When CoTe5 [P2/m] (at 1 GPa) is calculated with DFT (r2SCAN), the density of states within about 0.2 eV of the Fermi energy is 0.501 states/eV per atom.

When TiNbSi [P4/nmm] is calculated with DFT-PBEsol, the density of states within about 0.2 eV of the Fermi energy is 0.590 states/eV per atom.

We ran TM on Mn2Fe [#15] and found that its density of states within about 0.2 eV of the Fermi energy is 1.077 states/eV per atom.

When ZnNbF6 [P312] (at 20 GPa) is calculated with rSCAN, the density of states within about 0.2 eV of the Fermi energy is 1.149 states/eV per atom.

We ran DFT (LDA) on Cr2CoAl3 [#123] (remark: not the ground state) and found that its density of states within about 0.2 eV of the Fermi energy is 0.616 states/eV per atom, its spin polarization around the Fermi energy is -18.46 % and its maximum local spin moment is 2.400 μB.

We ran rMS-RPBEl on MoNi2 [#191] and found that its density of states within about 0.2 eV of the Fermi energy is 0.810 states/eV per atom and its Fermi velocity averaged over the Fermi surface is 4.316 10⁵ m/s.

We ran DFT (r2SCAN) on LaAlSn2 [#164] (keeping the LaAlGe2 lattice) and found that its density of states within about 0.2 eV of the Fermi energy is 0.422 states/eV per atom.

We ran optPBE-vdW on YRu2In2C [#123] and found that its density of states within about 0.2 eV of the Fermi energy is 0.564 states/eV per atom.

When Sr2CuO2F2 [#139] is calculated with BLYP, the density of states within about 0.2 eV of the Fermi energy is 0.103 states/eV per atom.

We ran r2SCAN+D3(BJ) on VPt2S6 [C2/m] (on the lattice of SnPt2S6) and found that its density of states within about 0.2 eV of the Fermi energy is 0.474 states/eV per atom, its spin polarization around the Fermi energy is 68.79 % and its maximum local spin moment is 1.333 μB.

We ran DFT (r2SCAN) on Mg2Pd3Zn [#123] and found that its density of states within about 0.2 eV of the Fermi energy is 0.292 states/eV per atom.

We ran r2SCAN+SOC on Sc4Au3In [#166] (-2% (10-10) biaxial strain) and found that its density of states within about 0.2 eV of the Fermi energy is 0.657 states/eV per atom, its energy difference ΔE with respect to the unstrained lattice is 7.861 meV/atom and its average in-plane normal stress (+ tensile, − compressive) is -3.093 GPa.

When TaRu2Al [#119] is calculated with DFT (r2SCAN), the density of states within about 0.2 eV of the Fermi energy is 0.518 states/eV per atom, the Fermi velocity averaged over the Fermi surface is 4.360 10⁵ m/s, the ħω_p (directional average) is 4.496 eV, the in-plane Drude plasma frequency is 4.331 eV, the Drude ħω_p (c-axis component) is 4.811 eV and the product of resistivity and electron mean free path, averaged over directions is 12.32 10⁻¹⁶ Ω m².

We ran revTPSS on Cd4Zn2Al [#139] and found that its density of states within about 0.2 eV of the Fermi energy is 0.361 states/eV per atom.

We ran rev-vdW-DF2 on VMo2 [I4/mmm] and found that its density of states within about 0.2 eV of the Fermi energy is 0.553 states/eV per atom and its Fermi velocity averaged over the Fermi surface is 6.635 10⁵ m/s.

When Zr4C3N [#221] (keeping the Ti4C3N lattice) is calculated with hybrid DFT (HSE06), the density of states within about 0.2 eV of the Fermi energy is 0.157 states/eV per atom.